Simulation summary

crystal & case & theory & remark & result \\
\hline
CrB-type HfPt & DFT-r2SCAN optimised structure, a$_0$ < c$_0$ < b$_0$ & r2SCAN + Boltzmann transport with a constant mean free path & this method missed its lab check; the lattice has imaginary phonons at 295 K in one or more functionals & apparent carrier concentration from the magnitude of the mean Hall coefficient at 295 K 4.56 ×10²² cm⁻³; Hall mobility per nanometre of carrier mean free path (T = 295 K) 0.795 cm²/Vs \\
low quartz (silica) & scandium substituting for silicon, charge -1, atom: Si with 4 O at 1.58 to 1.64 Å, 3.2 Å from the defect & PBEsol ΔSCF on r2SCAN geometries & such values missed their lab check; the frozen core may make Si's shifts 10 to 20% too large & Si 2p core-level shift relative to the perfect crystal -1.48 eV \\